DFT results

the gas-phase reaction TiCl3(O2CH) → TiHCl3 + CO2 by CCSD(T)//PBE0-D3(BJ) (remark: not checked against measurements) -> enthalpy change of the reaction at 298 K 132.9 kJ mol⁻¹
gas-phase reaction Ta(NtBu)Et3 → Ta(NtBu)HEt2 + C2H4 by CCSD(T)//PBE0-D3(BJ) (remark: not checked against measurements) -> enthalpy change of the reaction at 298 K 117.5 kJ mol⁻¹
the gas-phase reaction Sn(NiPr2)4 → Sn(NHiPr)(NiPr2)3 + propene by r²SCAN-D4//PBE0-D3(BJ) (remark: not checked against measurements) -> enthalpy change of the reaction at 298 K 24.0 kJ mol⁻¹
exchange reaction MoCl₄(g) + AlI₃(g) → MoCl₃I(g) + AlClI₂(g) by CCSD(T)//ωB97X-D3(BJ) (remark: not checked against measurements) -> ΔH of reaction at 298 K -23.5 kJ mol⁻¹
the gas-phase reaction Hf(N(CH3)2)3Cp + SiH3OH → Hf(N(CH3)2)3(OSiH3) + CpH, second reactant: a molecular model of a lone silanol, in its smallest model; surface modeled: silica by PW6B95-D3(BJ)//ωB97X-D3(BJ) (remark: not checked against measurements) -> ΔH of reaction at 298 K -7.5 kJ mol⁻¹
gas-phase abstraction CuI + H → Cu + HI by CCSD(T)//ωB97X-D3(BJ) (remark: the same calculation in ωB97M-V missed its lab check on transition metals' reaction enthalpies) -> ΔH of reaction at 298 K -20.4 kJ mol⁻¹
gas-phase reaction ZrBr3 → ZrBr2 + Br by optB88-vdW//PBE0-D3(BJ) (remark: not checked against measurements; a ground state's spin is unsure) -> molar reaction enthalpy at 298 K 446.0 kJ mol⁻¹
gas-phase reaction Mo(MeCp)(CO)(NO) + Si(OH)2(OSiH3)2 → MoH(OSi(OH)(OSiH3)2)(MeCp)(CO)(NO), second reactant: a molecular model of a geminal silanol; surface modeled: silica by ωB97M-V//ωB97X-D3(BJ) (remark: not checked against measurements) -> ΔH of reaction at 298 K -130.9 kJ mol⁻¹, molar Gibbs energy change on reaction at 100 °C and a pressure of 1 bar -49.0 kJ mol⁻¹, molar Gibbs energy change on reaction at 200 °C and a pressure of 1 bar -26.3 kJ mol⁻¹, molar Gibbs energy change on reaction at 300 °C and a pressure of 1 bar -3.7 kJ mol⁻¹, molar Gibbs energy change on reaction at 400 °C and a pressure of 1 bar 19.0 kJ mol⁻¹
gas-phase reaction P(nPr)3 → PH(nPr)2 + propene by ωB97M-V//PBE0-D3(BJ) (remark: not checked against measurements) -> enthalpy change of the reaction at 298 K 103.4 kJ mol⁻¹, G(products) − G(reactants) at 298 K and 1 bar 48 kJ mol⁻¹, G(products) − G(reactants) at 500 K and 1 bar 8 kJ mol⁻¹, G(products) − G(reactants) at 700 K and 1 bar -32 kJ mol⁻¹
gas-phase reaction W(NtBu)2(NMe2)2 + H2 → W(NtBu)2H(NMe2) + HNMe2 by ωB97M(2)//PBE0-D3(BJ) (remark: not checked against measurements) -> enthalpy change of the reaction at 298 K 55.3 kJ mol⁻¹
gas-phase reaction WF6 + SiH3NHSiH3 → W(N(SiH3)2)F5 + HF, second reactant: a molecular model of an imide bridge; surface modeled: silicon nitride by PW6B95-D3(BJ)//ωB97X-D3(BJ) (remark: not checked against measurements) -> ΔH of reaction at 298 K 36.0 kJ mol⁻¹
gas-phase oxidative addition Ir(hfac)(CO)2 + H2 → IrH2(hfac)(CO)2, hfac: hexafluoroacetylacetonate by PBE0-D3(BJ)//ωB97X-D3(BJ) (remark: the same calculation in ωB97M-V missed its lab check on transition metals' reaction enthalpies) -> ΔH of reaction at 298 K -7.5 kJ mol⁻¹
silylation channel of the gas-phase Al(C₂H₅)₃ + Si₂H₆ reaction leading to Al(C₂H₅)₂(SiH₃) + SiH₃CH₂CH₃ by ωB97M-V//ωB97X-D3(BJ) (remark: not checked against measurements) -> ΔH of reaction at 298 K -6.7 kJ mol⁻¹, molar Gibbs energy change on reaction at 100 °C and a pressure of 1 bar -15.2 kJ mol⁻¹, molar Gibbs energy change on reaction at 200 °C and a pressure of 1 bar -17.5 kJ mol⁻¹, molar Gibbs energy change on reaction at 300 °C and a pressure of 1 bar -19.7 kJ mol⁻¹, molar Gibbs energy change on reaction at 400 °C and a pressure of 1 bar -21.8 kJ mol⁻¹
the gas-phase reaction Hf(nPr)Cl3 → HfHCl3 + propene by r²SCAN-D4//PBE0-D3(BJ) (remark: not checked against measurements) -> enthalpy change of the reaction at 298 K 134.4 kJ mol⁻¹
gas-phase reaction MoCl5 + SiF(OH)(OSiH3)2 → Mo(OSiF(OSiH3)2)Cl4 + HCl, second reactant: a molecular model of a silanol beside a fluoride; surface modeled: silica by ωB97M-V//ωB97X-D3(BJ) (remark: not checked against measurements) -> ΔH of reaction at 298 K -46.4 kJ mol⁻¹, molar Gibbs energy change on reaction at 100 °C and a pressure of 1 bar -20.1 kJ mol⁻¹, molar Gibbs energy change on reaction at 200 °C and a pressure of 1 bar -13.3 kJ mol⁻¹, molar Gibbs energy change on reaction at 300 °C and a pressure of 1 bar -6.6 kJ mol⁻¹, molar Gibbs energy change on reaction at 400 °C and a pressure of 1 bar 0.0 kJ mol⁻¹
the gas-phase reaction CoCp(chd) + NH3 → Co(NH2)(chd) + CpH, chd: 1,3-cyclohexadiene by CCSD(T)//PBE0-D3(BJ) (remark: not checked against measurements; a ground state's spin is unsure; a large T1 diagnostic) -> enthalpy change of the reaction at 298 K 242.4 kJ mol⁻¹
the gas-phase reaction TaCl4(OtBu) → TaCl4(OH) + Me2C=CH2 by ωB97M-V//PBE0-D3(BJ) (remark: not checked against measurements) -> enthalpy change of the reaction at 298 K 96.0 kJ mol⁻¹, G(products) − G(reactants) at 298 K and 1 bar 42 kJ mol⁻¹, G(products) − G(reactants) at 500 K and 1 bar 3 kJ mol⁻¹, G(products) − G(reactants) at 700 K and 1 bar -36 kJ mol⁻¹
gas-phase reaction MoHCl4 → MoCl3 + HCl by ωB97M-V//PBE0-D3(BJ) (remark: not checked against measurements) -> enthalpy change of the reaction at 298 K 16.1 kJ mol⁻¹, G(products) − G(reactants) at 298 K and 1 bar -26 kJ mol⁻¹, G(products) − G(reactants) at 500 K and 1 bar -56 kJ mol⁻¹, G(products) − G(reactants) at 700 K and 1 bar -85 kJ mol⁻¹
gas-phase reaction PH2(iPr) → PH + C3H8 by r²SCAN-D4//PBE0-D3(BJ) (remark: not checked against measurements) -> enthalpy change of the reaction at 298 K 187.1 kJ mol⁻¹
the gas-phase reaction SiMe(OMe)3 + HF → SiMeF(OMe)2 + MeOH by ωB97M-V//PBE0-D3(BJ) (remark: not checked against measurements) -> enthalpy change of the reaction at 298 K -42.7 kJ mol⁻¹, G(products) − G(reactants) at 298 K and 1 bar -49 kJ mol⁻¹, G(products) − G(reactants) at 500 K and 1 bar -55 kJ mol⁻¹, G(products) − G(reactants) at 700 K and 1 bar -60 kJ mol⁻¹
gas-phase reaction BH2Br → BH + HBr by r²SCAN+rVV10//PBE0-D3(BJ) (remark: not checked against measurements) -> molar reaction enthalpy at 298 K 453.4 kJ mol⁻¹
gas-phase reaction Al(CH3CH(CH3)O)(N(CH3)2)2 → Al(CH3CH(CH2)O)(N(CH3)2) + HN(CH3)2 by ωB97M-V//PBE0-D3(BJ) in PySCF (remark: not checked against measurements) -> molar reaction enthalpy at 298 K 171.9 kJ mol⁻¹
the gas-phase reaction RuF3 → RuF2 + F by rev-vdW-DF2//PBE0-D3(BJ) (remark: not checked against measurements; spin-orbit coupling is treated only roughly) -> molar reaction enthalpy at 298 K 380.2 kJ mol⁻¹
the gas-phase protolysis Al(CH3)3 + HN(CH3)2 → Al(N(CH3)2)(CH3)2 + CH4 by PW6B95-D3(BJ)//ωB97X-D3(BJ) -> ΔH of reaction at 298 K -102.3 kJ mol⁻¹